Task: estimate the RPBE//rev-vdW-DF2 result for Al(CH3CH(CH2)CH3)2(iPr-amd) adsorbed on Al-terminated Ni2Al3(10-11) (iPr-amd: N,N'-diisopropylacetamidinate) (remark: the same calculation in rev-vdW-DF2 missed its lab check; some starts fell apart, so it may be short-lived).
Answer: ΔE$_{ads}$ (negative for stable adsorption) 0.98 eV and ΔE$_{f}$ [Al(s), CH$_{4}$(g), NH$_{3}$(g), H$_{2}$(g) reference] 14.80 eV

Task: estimate the r2SCAN+rVV10 result for the etch step ClF3(g) → ClF2 (on a further N) + F (on the site's own Si), with none of the surface's bonds parted (the first reaction of ClF3 near the Si-N back bond of (*N)SiF3; once the site has reacted with 2 HF) on amorphous Si$_{3}$N$_{4}$ terminated with 4.3 F atoms and 4.3 NH groups per nm² (before the step the site Si has bonds of 1.57, 1.58 and 1.58 (to F) and 1.67 Å (to N), 1.16 nm² slab cell) (remark: this method missed its lab check on barriers; another bond may react more easily; its edge-sharing tetrahedra may be unusually reactive; one patch of a glass that a learned potential made; one site of one small amorphous model; the surface is metastable, as it has a lower form).
Answer: E(TS) − E(adsorbed reactants) 0.08 eV and relative TS energy (separated reactants = 0) -1.12 eV

Task: estimate the HSE06 on r2SCAN geometries result for an O atom (bonded to 4 In; 3.15 Å from the defect) at an O vacancy holding one H (charge -1; as H on metal; the missing O was bonded to 3 In and 1 Zn; nearest metals In at 2.0 Å, Zn at 2.2 Å, In at 2.3 Å, In at 2.3 Å and Ga at 3.0 Å) in a-InGaZnO (In:Ga:Zn = 3:1:1) (remark: such values missed their lab check; a learned potential made the glass; it may ionize in a larger cell; metals trap two of the electrons, and in HSE06 such forms are almost never as stable as charge +1; includes a lasting rearrangement of the glass).
Answer: ¹⁷O quadrupole coupling constant (C_Q) -1.57 MHz

Q: What does HISS give for O interstitial defect in a low-density amorphous InGaZnO$_{4}$ network (5.53 g cm⁻³) (at a site where it rests at charge 0 as a peroxide ion, with O bonded to Zn at 2.00 Å, Ga at 2.05 Å, In at 2.38 Å, and O bonded to Zn at 1.97 Å, Zn at 2.11 Å) (remark: a learned potential made the glass; not checked against measurements, and a related check on crystals missed; a single hole may be bound too weakly; one site in one model; includes a lasting rearrangement of the glass)?
A: The acceptor level (-/0) below E$_{c}$ is 1.30 eV, the double acceptor level (2-/-) below E$_{c}$ is 1.77 eV, the acceptor level (-/0) above E$_{v}$ is 2.20 eV and the double acceptor level (2-/-) above E$_{v}$ is 1.73 eV.

Task: estimate the rev-vdW-DF2 result for Ti(C$_{6}$H$_{6}$)$_{2}$ on (131)-oriented C54 TiSi$_{2}$ with a mixed Si/Ti terminating layer (crystal axes chosen so that a < b < c) (remark: this method missed its lab check).
Answer: ΔE$_{ads}$ (negative for stable adsorption) -1.41 eV and E$_{f}$ [reference phases: Ti(s), CH$_{4}$(g), H$_{2}$(g)] 11.19 eV

Q: What does PBEsol on HSE06 geometries give for the O–Sn complex (O$_\text{i}$–Sn$_\text{Hf}$) in monoclinic HfO$_{2}$ (charge state -1, total spin 1/2, approximate point group C1) (remark: this charge is never the stable one)?
A: The net unpaired spin on all hafnium atoms combined is -0.02 electrons, the net unpaired spin on all oxygen atoms combined is 1.02 electrons and the net unpaired spin on all tin atoms combined is 0.00 electrons.

Task: estimate the DFT (LDA) result for NaCl-type Al$_{0.75}$Sc$_{0.25}$N with 4.17% Zn and 4.17% Zr substitution on the cation sublattice (no applied stress, one SQS realization with cell contents Al$_{32}$Sc$_{12}$Zr$_{2}$Zn$_{2}$N$_{48}$) (remark: not checked against measurements).
Answer: a-axis length 4.176 Å

Task: estimate the PBEsol on HSE06 geometries result for Si on Al's site next to interstitial H in θ-Al2O3 [C2/m] (charge +1, spin 1/2, on the Al site with 4 O at a mean 1.77 Å, about C1 symmetry, nucleus: O with 1 Si at 1.66 Å and 2 Al at 1.91 to 1.96 Å, 2.16 Å from the atom with the most spin) (remark: this charge is never the stable one; the sign means little, as η is near 1).
Answer: ¹⁷O quadrupole coupling constant -3.68 MHz

Task: estimate the LDA on PBEsol geometries result for amorphous Ti60Al15N25 (melt-quenched) (remark: a learned potential made the glass).
Answer: density of states at the Fermi level 0.74 states/(eV atom)

Q: What does DFT-HSE06 give for substitutional Fe on the In site (Fe$_\text{In}$) in ordered In$_{0.25}$Al$_{0.75}$As [P$\bar{4}$3m] (ordered alloy) (remark: this method missed its lab check)?
A: The highest thermodynamically stable charge state is 0.00 e and the lowest stable net charge is -1 e.

Q: What does ωB97M-V/SMD//B3LYP-D4 give for the aqueous cleavage of the Ge-Si bond of Ge(OH)2-Si on an edge of a ten-atom cage cut from silicon and capped with H, as on a (100) face, with Si elsewhere (a cluster model of SiGe) by water (3 further explicit waters, in pure water, direct path with no adduct) (remark: this method missed its lab check)?
A: The G(reactant complex) − G(separated reactants) at 25 °C is 6.0 kJ/mol, the Gibbs energy with respect to the infinitely separated reactants of the intermediate with the bond cleaved and a new group attached to the centre at 25 °C is 125.8 kJ/mol, the G(TS2) − G(separated reactants) for H transfer at 25 °C is 126.5 kJ/mol and the G$_{rel}$ of the product complex (25 °C, reference: infinitely separated reactants) is 10.9 kJ/mol.

Q: What does LAK on r2SCAN geometries give for a Ga atom (bonded to 4 O; 3.74 Å from the defect) at interstitial H (charge -1; as H on metal; nearest metals Zn at 1.7 Å, Ga at 1.7 Å, Zn at 2.8 Å, Ga at 3.1 Å and Ga at 3.1 Å) in amorphous oxide of Ga and Zn in the atomic ratio 5:1 (remark: such values missed their lab check; a learned potential made the glass; usually not the lowest form at this charge)?
A: The ⁷¹Ga quadrupole coupling constant (C_Q) is 9.8 MHz.

Task: estimate the r2SCAN+rVV10 result for initially bare 4H-SiC(11-20), after adsorbing 0.9 O per nm² (1.07 nm² cell) (remark: a rebuilt layer, which a real surface needn't reach; from a provisional projection; this coverage is unstable against its neighbours, or a lower structure was missed).
Answer: mean ICOHP per O–Si bond, added O with 2 Si neighbours -8.42 eV and mean ICOBI per O–Si bond, added O with 2 Si neighbours 0.72

Task: estimate the DFT-r2SCAN result for cubic SrTiO$_{3}$ (Pm-3m) doped with W on 6.25% of the Ti sites (1.0×10²¹ cm⁻³) (regularly spaced neutral dopants, constrained to the pristine r2SCAN cell, no SO coupling) (remark: not checked against measurements).
Answer: Fermi level position with respect to the conduction band edge (E$_{F}$ − E$_{c}$) 0.273 eV

Task: estimate the transition-state theory with Eckart tunneling on PBE0-D3(BJ)//ωB97X-D3(BJ) result for the gas-phase reaction between WF$_{6}$ and GeH$_{3}$ yielding WF$_{5}$ and GeH$_{3}$F by abstraction (remark: not checked against measurements; strong spin-orbit coupling is left out).
Answer: log₁₀ of the rate coefficient in cm³ molecule⁻¹ s⁻¹ at 100 °C in the high-pressure limit -11.6, log₁₀ of the rate coefficient in cm³ molecule⁻¹ s⁻¹ at 200 °C in the high-pressure limit -11.6, log₁₀ of the rate coefficient in cm³ molecule⁻¹ s⁻¹ at 300 °C in the high-pressure limit -11.6 and log₁₀ of the rate coefficient in cm³ molecule⁻¹ s⁻¹ at 400 °C in the high-pressure limit -11.6

Q: What does RPBE at r2SCAN's lattice give for the vacancy–Be complex (V$_\text{O}$–Be$_\text{Ga}$) in β-Ga$_{2}$O$_{3}$ (charge -1, at a 6-fold site of Ga and a 3-fold site of O, C1 but nearly Cs symmetry, local vibrational mode: the 2nd highest of 2) (remark: its lab check passed, but had no case like this)?
A: The harmonic frequency is 859 cm⁻¹.

Task: estimate the r2SCAN+rVV10 on r2SCAN geometries result for one impact of a neutral 15 eV Ar atom on surface obtained by adding 13.5 F atoms per nm² to pristine Si(100) with tilted dimers in p(2×2) order (incident normal to the surface, aimed at a point 0.1 Å from the highest Si atom, on a line 1.30 Å from F 0.8 Å above the top and 1.50 Å from F 0.6 Å above the top, slab at 0 K, at the time of maximum force acting on the projectile) (remark: not checked against measurements; one trajectory, not a mean).
Answer: P.E. w.r.t. the resting slab and a non-interacting projectile 7.64 eV

Task: estimate the DFT-r2SCAN result for Mn diffusion along the coincidence interface of Cu(111) with N-terminated wurtzite AlN(000-1) (coincidence-site match of 13:9 surface cells, θ = 13.9°, AlN strain -2.2%, -2.2%) (remark: this method missed its lab check; an idealized interface; may depend on the cell's width; the cell's two interfaces act on each other across the thin layer).
Answer: segregation energy relative to the most stable site in bulk Cu (negative = favourable) -1.10 eV

Q: What does r2SCAN+rVV10 give for the etch step (*Ge)(*Si)(*SiH)GeH + H2O(g) → (*Si)(*SiH)GeH(OH) + *GeH (H2O breaking the Ge-Ge back bond) on Si$_{0.5}$Ge$_{0.5}$(100)-2×1 with one H saturating the dangling bond of each dimer atom (reactive Ge (initial bond lengths to H, Si, Si, Ge of 1.54, 2.40, 2.46, 2.44 Å), scission of the 2.44 Å bond, 1.22 nm² supercell) (remark: this method missed its lab check on barriers; one random arrangement of the alloy)?
A: The E(TS) − E(adsorbed reactants) is 1.78 eV, the relative TS energy (separated reactants = 0) is 1.52 eV, the activation energy of the reverse reaction is 0.68 eV and the overall reaction barrier, taken as the greatest climb from any state to one after it is 1.78 eV.

Q: What does DFT-HSE06 give for a vacancy of O in rhombohedral LaAlO3 [R-3c] (net spin 1 μB at charge +1 and 0 μB at charge 0) (remark: such barriers missed their lab check, and real ones can be far lower)?
A: The classical barrier for electron capture at charge state +1 (configuration-coordinate diagram) is 0.08 eV, the ΔE$_{b}$ for e⁻ capture (Marcus), initial charge state +1 is 0.06 eV, the height of the crossing point above the initial-state minimum in the configuration coordinate diagram, hole capture at q = 0 is 1.87 eV and the Marcus barrier for valence-band hole capture by the 0 charge state is 1.96 eV.

Q: What does B3LYP-D4/C-PCM give for the fourth intermediate in the aqueous cleavage of the Ge-N bond of GeF3-NHGe(OH)3 (a cluster model of the oxidised surface of a nitride of Ge) by water (3 further explicit waters, in pure water, associative path; at this point: adduct)?
A: The d(Ge–N) for the bond to the leaving group is 2.082 Å.

Task: estimate the DFT-r2SCAN result for a Zn atom (bonded to 5 O; 3.86 Å from the defect) at interstitial H (charge -1; as H on metal; nearest metals Zn at 1.6 Å, In at 1.9 Å, Zn at 2.1 Å, Zn at 2.6 Å and Zn at 3.2 Å) in amorphous oxide of In and Zn in the atomic ratio 1:2 (remark: such values missed their lab check; a learned potential made the glass; usually not the lowest form at this charge).
Answer: zinc-67 quadrupolar coupling C_Q -29.2 MHz and asymmetry η$_{Q}$ of the quadrupole coupling tensor 0.21

Task: estimate the ωB97M-V/SMD//B3LYP-D4 result for the aqueous cleavage of the Ge-Si bond of Ge(SiH3)3-SiH3 (a cluster model of SiGe) by HF2⁻ with NH4⁺ (3 further explicit waters, etchant at 1 mol/L, its parts already together, direct path with no adduct) (remark: this method missed its lab check; ωB97M-V's barriers for Ge and SiGe are far above those from measured etch rates).
Answer: Gibbs free energy barrier at 25 °C (largest rise from the reactants or any preceding minimum) 183.2 kJ/mol and log₁₀(k$_{TST}$/s⁻¹) per bond (25 °C, [preassociated etchant] = 1 M) -19.3

Task: estimate the DFT-r2SCAN result for Pt interstitial migration in TiSi [Pnma] (b < c < a).
Answer: Q$_{Bader}$(Pt), lowest-energy state -2.34 e, magnetic moment of the platinum atom in the minimum-energy configuration 0 μB, relaxation volume in the lowest-energy state 23.8 Å³, minimum Pt-Si distance in the ground state 2.25 Å and minimum Pt-Ti distance in the ground state 2.65 Å

Q: What does HISS give for substitutional F on the O site in amorphous In-Zn-O (In:Zn = 1:3) (on a fourfold-coordinated O site with Zn (1.95, 2.00, 2.03 Å) and In (2.05 Å) neighbors in the pristine host) (remark: a learned potential made the glass; not checked against measurements; one site in one model; includes a lasting rearrangement of the glass)?
A: The Fermi level, counted upwards from the conduction band minimum, at which the ion takes two electrons and parts into a neutral O vacancy and a distant ion (charge +1) is 0.28 eV.

Q: What does DFT-HSE06 give for substitutional Cr on the Y site (Cr$_\text{Y}$) in YAG (Al$_{5}$Y$_{3}$O$_{12}$) [Ia$\bar{3}$d]?
A: The minimum Cr–O interatomic distance in charge state +2 is 1.90 Å, the magnitude of the Cr displacement from its lattice site for defect charge +2 is 0.59 Å, the minimum Cr–O interatomic distance in charge state +1 is 1.96 Å, the magnitude of the Cr displacement from its lattice site for defect charge +1 is 0.49 Å, the minimum Cr–O interatomic distance in charge state 0 is 1.98 Å and the magnitude of the Cr displacement from its lattice site for defect charge 0 is 0.56 Å.

Q: What does DFT-r2SCAN give for a freestanding 0.59-nm-thick (101)-oriented thin film of MoSi$_{2}$ [I4/mmm] (6 atomic layers thick, terminated on each side by Si 0.99 Å above the next Mo plane before relaxation, ordered top-side N adsorption at 7.4×10¹⁴ atoms/cm²) (remark: partly reconstructed from the ideal cut; magnetic here, unlike the bulk, perhaps spuriously)?
A: The optimized spacing between layers 1 and 2, counted from the top surface is 1.257 Å, the optimized spacing between layers 2 and 3, counted from the top surface is 1.142 Å and the optimized spacing between layers 3 and 4, counted from the top surface is 0.759 Å.

Task: estimate the RPBE//rev-vdW-DF2 result for the reaction Co(EtCp)2(g) + 2 SiH3CH3(g) → CoSi2(s) + 2 cyclo[C(CHCH3)CHCHCHCH](g) + 2/7 cyclo[C(CCH2)CHCHCHCH](g) + 43/7 H2(g) (remark: this method missed its lab check, putting depositions too far uphill).
Answer: electronic contribution to the reaction energy 2.70 eV, reaction Gibbs energy at 200 °C with all gaseous species at partial pressures of 1 bar -1.17 eV, reaction Gibbs energy at 300 °C with all gaseous species at partial pressures of 1 bar -1.82 eV and reaction Gibbs energy at 400 °C with all gaseous species at partial pressures of 1 bar -2.48 eV

Q: What does r2SCAN+rVV10 give for a free-standing (101) film of 8 cation layers cut from tetragonal (P42/nmc) ZrO2 (indexed on a 3.6 × 3.6 × 5.2 Å cell, with 4 × (O replaced by 2 F) on each face per 45 Å² cell) (remark: not checked against measurements; it may have no barrier to the lower form; only metastable)?
A: The magnitude of the vacuum-level offset between the two faces is 0.85 eV and the ionisation potential shift relative to the clean slab (measured from the bulk valence band maximum, averaged over the two faces) is 1.18 eV.

Task: estimate the rev-vdW-DF2 result for a bilayer of H-WSTe (S-W-Te from the bottom) midway between AbA BaB and AbA CbC stacking (bottom-up stacking notation, uppercase anions) (remark: not checked against measurements; rough, as the gap is nearly or fully closed).
Answer: electrostatic potential difference (vacuum above minus vacuum below) 2575.9 mV

Q: What does HSE06 on r2SCAN+rVV10 geometries give for polar o-HfO$_{2}$ with 6.25% of the cations replaced by Y and 1.56% of the O sites left vacant as compensation ((001) film with ε$_{xx}$ = ε$_{yy}$ = -3% in the film plane, one Hf$_{30}$Y$_{2}$O$_{63}$ SQS supercell, homogeneous reversal, former spacer layers carrying the polarization afterwards and former polar layers acting as spacers)?
A: The calculated energy gap (at the transition state) is 5.30 eV.

Q: What does r2SCAN on HSE06 geometries give for the Zn–F complex (Zn$_\text{In}$–F$_\text{O}$) in bixbyite In$_{2}$O$_{3}$ (charge +1, spin 1/2, on the In site with 6 O at a mean 2.19 Å, about C1 symmetry, nucleus: In with 6 O at 2.17 to 2.22 Å, 2.22 Å from the atom with the most spin) (remark: the isotropic part lacks core polarization)?
A: The isotropic hyperfine coupling constant a$_{iso}$ for ¹¹⁵In is -78.7 MHz and the ¹¹⁵In anisotropic HF coupling A$_{aniso}$ (A∥ = A$_{iso}$ + 2A_aniso) is -0.32 MHz.